DFT results

Compound; Case; Theory; Remark; nH(295 K) from the magnitude of the mean Hall coefficient [×10²² cm⁻³]; Hall mobility at 295 K normalized to a 1 nm mean free path [cm2/V·s]
bcc thallium; r2SCAN-optimized geometry; PBEsol + Boltzmann transport with a constant mean free path; "the same calculation in r2SCAN missed its lab check; the lattice has imaginary phonons at 295 K in one or more functionals"; 14.1; 0.460